Calculated properties

interstitially incorporated K in amorphous Ga<sub>2</sub>O<sub>3</sub>, +1 charge state, average over supercells by HSE06 on r2SCAN geometries (remark: not checked against measurements; a learned potential made the glass; a lower path may be missing) => activation barrier for moving 10 Å from the ground-state site 3.25 eV
one extra Sr atom in amorphous SiC:H containing 42% H, 0 charge state, average over supercells by HSE06 on r2SCAN geometries (remark: not checked against measurements; the glass is a bond-switching model; a lower path may be missing; charge or spin leaves the guest in some cells) => activation barrier for moving 10 Å from the ground-state site 2.91 eV
an extra Rh atom in hydrogenated amorphous carbon (a-C:H) with 36% H, charge 0, mean over cells by HSE06 on r2SCAN geometries (remark: not checked against measurements; the glass is a bond-switching model) => activation barrier for moving 10 Å from the ground-state site 2.56 eV
interstitially incorporated Mo in amorphous Zn<sub>2</sub>SiO<sub>4</sub>, 0 charge state, average over supercells by PBEsol on r2SCAN geometries (remark: not checked against measurements; a learned potential made the glass; charge or spin leaves the guest in some cells; an electronic state is unsure; a saddle is unconfirmed; a lower path may be missing) => activation barrier for moving 10 Å from the ground-state site 2.87 eV
interstitially incorporated Zn in amorphous Si<sub>2</sub>N<sub>2</sub>O, 0 charge state, average over supercells by r2SCAN+rVV10 on r2SCAN geometries (remark: not checked against measurements; a learned potential made the glass; the guest binds to a flaw of the glass in some cells; the glass settles at the lowest site, which raises the barrier) => activation barrier for moving 10 Å from the ground-state site 2.95 eV
interstitially incorporated Ir in amorphous Zr<sub>2</sub>Al<sub>2</sub>O<sub>7</sub>, +1 charge state, average over supercells by r2SCAN (remark: not checked against measurements; a learned potential made the glass; a lower path may be missing) => activation barrier for moving 10 Å from the ground-state site 3.88 eV
an extra Mo atom in amorphous GeO2, charge 0, mean over cells by DD-PBE0 on r2SCAN geometries (remark: not checked against measurements; a learned potential made the glass; a saddle is unconfirmed; a lower path may be missing) => activation barrier for moving 10 Å from the ground-state site 4.72 eV